Simulation summary

pseudomorphic Pt on clean cubic TaN(100) by rev-vdW-DF2 (remark: the same calculation in r2SCAN+rVV10 missed its lab check on wetting; depends on the slab's thickness, as the crystal is unstable; a layer relaxed to another structure in this method; includes a change of the substrate itself; a soft, vacancy-free slab, unlike the real crystal) -> incremental formation energy per atom of layer 2 vs. unstrained bulk metal 0.49 eV